First-principles data

Compound  Symmetry  Case  Theory  Remark  ΔE_f [eV]
trigonal Mo2S8WZr  P3m1  neutral V_S (site 8 of 8), 36-atom supercell, elemental reference states  r2SCAN+SOC  doubtful: it includes the strain energy of another functional's geometry  2.43
Cu11Sb3  Pm  neutral Sb vacancy (site 2 of 3), 28-atom cell, Cu-rich  r2SCAN-L  doubtful: it includes the strain energy of another functional's geometry  1.42
Nb2VAu2  I4/mmm  neutral Nb-on-Au antisite, 25-atom cell, from the pure elements  optPBE-vdW  doubtful: it includes the strain energy of another functional's geometry  1.00
monoclinic BiLuO4  C2/c  neutral V_Lu, 24-atom supercell, elemental reference states  HSE06  -  15.44
Ca3Ir2Ga  R-3c  neutral Ir interstitial, 24-atom cell, from the pure elements  LDA  doubtful: it includes the strain energy of another functional's geometry  -0.25
Ba2NiO4  I4/mmm  neutral Ba interstitial, 35-atom cell, from the pure elements  HSE06  doubtful: it includes the strain energy of another functional's geometry  -0.30
orthorhombic AlAsInP  I212121  neutral F_i, 32-atom supercell, elemental reference states  WC  doubtful: it includes the strain energy of another functional's geometry  -2.41
tetragonal Ag2Cu3  P42/m  neutral V_Ag, silver-rich, 30 atoms/cell  MS-B86bl  doubtful: it includes the strain energy of another functional's geometry  0.98
Zr4P3S  R-3m  neutral P-on-S antisite, 32-atom cell, from the pure elements  PBEsol  -  0.26
Zr5Ge3  Fmmm  neutral H interstitial, 32-atom cell, Ge-rich  optPBE-vdW  doubtful: it includes the strain energy of another functional's geometry  -1.06
rhombohedral C2HfTa  R-3m  neutral Ta_Hf, 28-atom supercell, elemental reference states  PBEsol  -  0.83
orthorhombic BaCaSe3Zn  Cmcm  neutral V_Se (6-fold site), 36-atom supercell, elemental reference states  PBEsol  -  3.51
tetragonal FeNi5PdPt  P4/mmm  neutral Fe_Pt, 32-atom supercell, elemental reference states  BEEF-vdW  doubtful: it includes the strain energy of another functional's geometry  -0.29
Ba5SnS6  C2/m  neutral Ar interstitial, 36-atom cell, from the pure elements  LAK  doubtful: it includes the strain energy of another functional's geometry  2.59
orthorhombic CdGe2O7Sn  Imma  neutral V_O (site 1 of 4), 44-atom supercell, elemental reference states  HSE06  -  3.59
cubic CrFeGaMn  F-43m  neutral Cr_Mn, 32-atom supercell, elemental reference states  PBEsol  -  0.49
Ga6NP2As3  C2  neutral As interstitial, 36-atom cell, from the pure elements  GAM  doubtful: it includes the strain energy of another functional's geometry  4.18
trigonal S10Sn3Zr2  P-3m1  neutral S_Sn (site 2 of 2), 45-atom supercell, elemental reference states  r2SCAN+D3(BJ)  -  3.37
tetragonal Al6Au2Ba2Si3  I4mm  neutral V_Al (4-fold site), 26-atom supercell, elemental reference states  PET-OMAD-S (machine-learned potential)  -  0.60
MgGa12  Im-3  neutral Mg-on-Ga antisite, 26-atom cell, Mg-rich  OFR2  doubtful: it includes the strain energy of another functional's geometry  -0.31
tetragonal AuNi2Zn  P4/mmm  neutral V_Au, 32-atom supercell, elemental reference states  PET-OMat-S (machine-learned potential)  -  1.76
monoclinic Pb6SSe3Te2  C2/m  neutral Se_Pb (site 2 of 2), 36-atom supercell, elemental reference states  HSE06  doubtful  1.75
NbWS2Se2  P3m1  neutral W interstitial, 48-atom cell, from the pure elements  PET-OMAD-S (machine-learned potential)  doubtful: it includes the strain energy of another functional's geometry  4.94
NiCu3Al6  P3m1  neutral Al vacancy (site 1 of 6), 30-atom cell, from the pure elements  r²SCAN  -  1.34